Computed values

We ran rev-vdW-DF2 on C replacing B next to a vacant N site in a free-standing h-BN monolayer (remark: an unsure charge correction; such values missed their lab check) and found that its E(−1/−2) - E_VBM is 5.22 eV and its ε(-1/-2) vs. vacuum is -0.76 eV. When complex of F_S and an adjacent in-plane V_S in a free-standing 2H-phase MoS2 monolayer is calculated with r2SCAN+rVV10 + SOC (remark: such values missed their lab check), the E(+1/0) - E_VBM is 0.57 eV, the E_CBM - E(+1/0) is 1.16 eV, the ε(+1/0) vs. vacuum is -5.55 eV, the E(0/−1) - E_VBM is 1.66 eV, the E_CBM - E(0/−1) is 0.07 eV and the ε(0/-1) vs. vacuum is -4.46 eV. When Zn substituting for Mo in 2H-MoSe2 is calculated with DD-RSH-CAM, the E(−1/−2) - E_VBM is 1.07 eV and the E_CBM - E(−1/−2) is 0.31 eV. We ran r2SCAN+rVV10 with HSE06 band edges + a hydrogenic model with r2SCAN's band mass on S on P's site in In4AsP3 [P-43m] (an ordered alloy) (remark: this method missed its lab check) and found that its E(+1/0) - E_VBM is 1.14 eV and its E_CBM - E(+1/0) is 0.01 eV. We ran DD-RSH-CAM on Ga on Ti's site in rutile TiO2 [P42/mnm] (remark: this method missed its lab check) and found that its E(+1/0) - E_VBM is 0.59 eV, its E_CBM - E(+1/0) is 3.49 eV, its E(0/−1) - E_VBM is 0.93 eV and its E_CBM - E(0/−1) is 3.16 eV. When Mg on Si's site in diamond cubic Si [Fd-3m] (net spin 1 μB at charge -1 and 0 μB at charge -2) is calculated with HSE06, the E(−1/−2) - E_VBM is 0.78 eV and the E_CBM - E(−1/−2) is 0.36 eV. We ran DD-RSH-CAM on C substituting for O in B-Ta2O5 (on the 8f site with 2 Ta neighbours at a mean 1.92 Å) and found that its E(+4/+2) - E_VBM is 3.93 eV and its E_CBM - E(+4/+2) is 1.72 eV. When an added Sn atom in a-AlN (mean over cells' lowest sites) is calculated with HSE06 on r2SCAN geometries (remark: not checked against measurements; a learned potential made the glass; a charge between them is left out, as it didn't stay on the guest), the E(+4/+2) - E_VBM is 0.92 eV. When a Mo interstitial in baddeleyite-type HfO2 (net spin 1 μB at charge +3 and 2 μB at charge +2, in a metastable form at charge +3) is calculated with HISS (remark: this method missed its lab check), the E(+3/+2) - E_VBM is 3.08 eV and the E_CBM - E(+3/+2) is 3.49 eV. When an adatom of S on free-standing monolayer 1T-SnS2 is calculated with rev-vdW-DF2 (remark: one charge is never the lowest in HSE06 (negative U); such values missed their lab check), the E(+2/+1) - E_VBM is 0.25 eV, the E_CBM - E(+2/+1) is 1.23 eV, the ε(+2/+1) vs. vacuum is -6.69 eV, the E(+1/0) - E_VBM is 0.07 eV, the E_CBM - E(+1/0) is 1.42 eV and the ε(+1/0) vs. vacuum is -6.88 eV. We ran r²SCAN on a pair made of a H interstitial and Hf substituting for Si in alpha-quartz SiO2 [No. 154] (net spin 1 μB at charge 0 and 0 μB at charge -1, in a metastable form at charge -1) (remark: one charge is never the lowest (negative U); this method missed its lab check) and found that its E(0/−1) - E_VBM is 3.61 eV and its E_CBM - E(0/−1) is 2.99 eV. When B on Y's site in cubic Y2O3 [Ia-3] (on the 8a site with 6 O neighbours at a mean 2.28 Å) is calculated with HSE06 (remark: the host's gap may be too narrow), the E(+1/0) - E_VBM is 1.01 eV and the E_CBM - E(+1/0) is 4.65 eV. When Rh substituting for Ga in alpha-GaN (net spin 2 μB at charge 0 and 3 μB at charge -1) is calculated with HSE06, the E(0/−1) - E_VBM is 2.04 eV and the E_CBM - E(0/−1) is 1.17 eV. We ran r²SCAN on N occupying the oxygen site in amorphous 3:2:1 In-Ga-Zn oxide (at an O site originally bonded to Ga at 1.86 Å, Ga at 1.95 Å, In at 2.15 Å) (remark: a learned potential made the glass; not checked against measurements, and a related check on crystals missed; one site in one model) and found that its E(+1/−1) - E_VBM is 0.98 eV. When Hf substituting for In in monoclinic ordered In0.125Al0.875N [No. 8] (an ordered alloy) is calculated with DD-RSH-CAM (remark: spin-orbit coupling matters here, and is left out; less sure for a partly filled d or f shell; this method missed its lab check), the E(+1/0) - E_VBM is 5.15 eV and the E_CBM - E(+1/0) is 0.08 eV. When As substituting for Se in gamma-InSe (on the 3a site with 3 In neighbours at a mean 2.65 Å) is calculated with HSE06 (remark: may be too deep; not checked against measurements), the E(0/−1) - E_VBM is 0.15 eV and the E_CBM - E(0/−1) is 1.01 eV. We ran r2SCAN with HSE06 band edges on a Ta interstitial in orthorhombic ordered Hf0.5Zr0.5O2 [No. 65] (remark: a lower state may be missing; spin-orbit coupling matters here, and is left out; less sure for a partly filled d or f shell; an unsure finite-size correction; the host's gap may be too narrow) and found that its E(+5/+3) - E_VBM is 3.19 eV and its E_CBM - E(+5/+3) is 2.10 eV. We ran DD-RSH-CAM + a hydrogenic model with r2SCAN's band mass on Cl substituting for S in zinc blende CdS (remark: this method missed its lab check) and found that its E(+1/0) - E_VBM is 2.65 eV and its E_CBM - E(+1/0) is 0.03 eV. Experiment gives CdS (P63mc) a defect level below the conduction band of 32.7 meV (for Cl, donor) and a defect level below the conduction band of 0.03 eV (for Cl, donor, on S site). We ran r2SCAN with HSE06 band edges on interstitial Co in cubic BAs [F-43m] (remark: a lower state may be missing; less sure for a partly filled d or f shell) and found that its E(+1/0) - E_VBM is 0.97 eV, its E_CBM - E(+1/0) is 0.86 eV, its E(0/−1) - E_VBM is 1.58 eV and its E_CBM - E(0/−1) is 0.25 eV. When Sn_Se defect in a free-standing 2H-WSe2 monolayer is calculated with r2SCAN+rVV10 (remark: such values missed their lab check), the E(+1/0) - E_VBM is 0.02 eV, the E_CBM - E(+1/0) is 1.68 eV, the ε(+1/0) vs. vacuum is -5.32 eV, the E(0/−1) - E_VBM is 1.09 eV, the E_CBM - E(0/−1) is 0.62 eV and the ε(0/-1) vs. vacuum is -4.26 eV. We ran r2SCAN with HSE06 band edges on a C interstitial in monoclinic YAl3N4 [No. 8] (an ordered alloy) (remark: a lower state may be missing; a charge may not be stable; the host's gap may be too narrow) and found that its E(+1/0) - E_VBM is 2.46 eV, its E_CBM - E(+1/0) is 1.25 eV, its E(0/−1) - E_VBM is 2.62 eV and its E_CBM - E(0/−1) is 1.09 eV. We ran DD-r2SCAN on Li on In's site in zinc-blende InP [F-43m] (net spin 0 μB at charge 0 and 1 μB at charge -1) (remark: one charge would lose its carrier to a band) and found that its E(0/−1) - E_VBM is -0.06 eV and its E_CBM - E(0/−1) is 1.54 eV. We ran dielectric-dependent range-separated hybrid r2SCAN on the Si-on-N defect at an inner N position in a single layer of WSi2N4 in vacuum (remark: the same atoms are lower as another defect; such values missed their lab check) and found that its E(0/−1) - E_VBM is 0.96 eV, its E_CBM - E(0/−1) is 2.30 eV and its ε(0/-1) vs. vacuum is -4.83 eV. We ran HISS on Hf substituting for Si in β-Si3N4 [No. 176] (net spin 1 μB at charge -1 and 0 μB at charge -2) (remark: this method missed its lab check) and found that its E(−1/−2) - E_VBM is 5.70 eV and its E_CBM - E(−1/−2) is 0.92 eV. We ran G0W0@r2SCAN + r2SCAN relaxation energies on C substituting for N in monoclinic Al7BN8 [No. 8] (an ordered alloy, on the 2a site with 1 B + 3 Al neighbours at a mean 1.83 Å) (remark: an unsure finite-size correction; the host's gap may be too narrow; not converged with the cell's size; not checked against measurements) and found that its E(+3/+2) - E_VBM is 1.03 eV. We ran HSE06 on N occupying the oxygen site in amorphous 1:4:1 In-Ga-Zn oxide (at an O site originally bonded to Ga at 1.81 Å, Ga at 1.91 Å, In at 2.12 Å) (remark: a learned potential made the glass; not checked against measurements, and a related check on crystals missed; one site in one model) and found that its E(+1/−1) - E_VBM is 1.70 eV. We ran HSE06 on the N_O defect in a-Ga-Zn-O (Ga/Zn = 1/2) (at an O site originally bonded to Ga at 1.83 Å, Ga at 1.85 Å, Zn at 1.99 Å) (remark: a learned potential made the glass; not checked against measurements, and a related check on crystals missed; one site in one model) and found that its E(+1/−1) - E_VBM is 1.22 eV. When an interstitial sulfur atom inside an isolated WS2 monolayer (2H polytype) with both in-plane lattice constants expanded by 2% is calculated with r2SCAN+rVV10 + SOC (remark: the same atoms are lower as another defect; one charge is never the lowest in HSE06 (negative U); an unsure charge correction; such values missed their lab check), the E(−1/−2) - E_VBM is 1.95 eV, the E_CBM - E(−1/−2) is -0.53 eV and the ε(-1/-2) vs. vacuum is -3.84 eV. When interstitial C in rutile GeO2 [P42/mnm] is calculated with HSE06 (remark: a lower state may be missing; the host's gap may be too narrow; this method missed its lab check), the E(+4/+2) - E_VBM is 1.91 eV, the E_CBM - E(+4/+2) is 1.90 eV, the E(+2/0) - E_VBM is 3.42 eV and the E_CBM - E(+2/0) is 0.39 eV. We ran HSE06 on a Mo interstitial in sinoite (Si2ON2) (remark: a lower state may be missing; less sure for a partly filled d or f shell; the host's gap may be too narrow; this method missed its lab check) and found that its E(+3/+2) - E_VBM is 0.79 eV, its E_CBM - E(+3/+2) is 5.81 eV, its E(+2/+1) - E_VBM is 2.66 eV, its E_CBM - E(+2/+1) is 3.94 eV, its E(−1/−3) - E_VBM is 5.55 eV and its E_CBM - E(−1/−3) is 1.05 eV. We ran HSE06 on a Ni interstitial in cubic ZnTe [No. 216] (remark: a lower state may be missing; spin-orbit coupling matters here, and is left out; less sure for a partly filled d or f shell; this method missed its lab check) and found that its E(+1/0) - E_VBM is 1.19 eV and its E_CBM - E(+1/0) is 1.13 eV. We ran HSE06 on I substituting for Se in orthorhombic GeAsSe [No. 52] (remark: this method missed its lab check) and found that its E(+1/−1) - E_VBM is 1.65 eV and its E_CBM - E(+1/−1) is 0.66 eV.